Crystal & Space group & Case & Method & Remark & Result \\
\hline
FeSeS & P2$_{1}$/c & neutral S interstitial (S$_\text{i}$), 24-atom cell, from the pure elements & HSE06 & - & formation energy 5.3 eV \\
Mn & R-3m & (0001) surface, 9.9 Å film & HSE06 & doubtful: it includes the strain energy of another functional's geometry & surface energy 2.9 J/m2 \\
Ti4N & Pm-3m & - & HISS & - & volume 14 Å³/atom \\
ZrV$_{4}$W & F$\bar{4}$3m & neutral vanadium-on-Zr antisite, 24-atom cell & LAK & - & density of states within about 0.4 eV of the Fermi level 1.221 states/eV per atom \\
Ba$_{2}$Pt$_{3}$AuGa$_{4}$ & P$\bar{4}$m2 & neutral missing Pt atom (VPt) (5-fold site), 30-atom cell, from the pure elements & MACE-MPA-0 (machine-learned potential) & - & formation energy 2.1 eV \\
Au6Sn2Bi & C2/c & (001) surface, 7.0 Å film & r2SCAN+D3(BJ) & - & density of states within about 0.2 eV of the Fermi level 0.326 states/eV per atom \\
Ca$_{2}$MgZn$_{4}$Ge$_{3}$ & P$\bar{4}$m2 & neutral missing Ca atom (VCa), 30-atom cell, from the pure elements & PBEsol & - & formation energy 2.7 eV \\
Ga$_{3}$SeS$_{2}$ & Cm & freestanding sheet, 2 layers & HISS & doubtful & ionization potential 6.4 eV \\
ScIn$_{2}$S$_{4}$ & Imma & Sn replacing In (SnIn) (4-fold site), 1 in 8 & r2SCAN & - & lattice constant a 7.637 Å; lattice constant b 7.736 Å; lattice constant c 11.35 Å; mean distance from the doped site to its 4 nearest neighbours 2.734 Å; change in volume per atom 2.581 % \\
Ti$_{6}$PtTe$_{2}$ & P$\bar{6}$2m & (10$\bar{1}$0) facet, 6.2 Å film & HSE06 & - & theoretical band gap 0.0 eV \\
Ti$_{3}$MnRh$_{2}$ & P4/mmm & neutral missing Mn atom (VMn), 24-atom cell & PBEsol & - & density of states within about 0.4 eV of the Fermi level 0.789 states/eV per atom \\
Mn2CrGeN & I4/mcm & (100) surface, 7.8 Å film & PBEsol & doubtful & density of states within about 0.2 eV of the Fermi level 0.600 states/eV per atom; spin polarisation near the Fermi level -5.96 %; largest spin moment on one atom 2.598 μB \\